Simulation summary

Compound & Symmetry & System & experimental value & Functional & Result \\
\hline
L12-ordered Au$_3$Cu & - & - & a = 3.985 Å (cP4) & DFT-r2SCAN & a-axis length 4.010 angstrom; density 16.85 g/cm³; mean nearest-neighbour distance 2.836 angstrom; mean interatomic distance between gold and its 12 nearest neighbouring atoms 2.836 angstrom \\
Ti$_6$Nb$_3$NiPd$_2$ & Cmmm, No. 65 & - & - & DFT-r2SCAN & a-axis length 4.479 angstrom; lattice constant b 13.43 angstrom; length of lattice vector c 6.401 angstrom; density 7.221 g/cm³; mean nearest-neighbour distance 2.721 angstrom; minimum first-shell distance around Ni 2.696 angstrom \\
HfPtSi & P6$_3$mc, No. 186 & - & - & DFT-r2SCAN & a-axis length 4.204 angstrom; length of lattice vector c 6.612 angstrom; density 13.18 g/cm³; mean nearest-neighbour distance 2.574 angstrom \\
LaYMo$_2$N$_6$ & Pm, No. 6 & under uniaxial strain of +2.4% in the [001] direction & - & DFT-r2SCAN & a-axis length 5.660 angstrom; lattice constant b 3.742 angstrom; length of lattice vector c 8.139 angstrom; density 5.138 g/cm³; mean nearest-neighbour distance 1.964 angstrom; minimum first-shell distance around Y 2.368 angstrom \\